Computed values

| compound | system | theory | remark | segregation energy from a substitutional site in bulk TiN (negative if bound) (most stable site) [eV] |
|---|---|---|---|---|
| Cu substituting for Ti at the Σ13 (510)[001] symmetric tilt grain boundary in rock-salt TiN | one solute atom per 0.91 nm² | GGA-PBEsol | not checked against measurements; the solute relaxes over 1 Å off that site | -0.73 |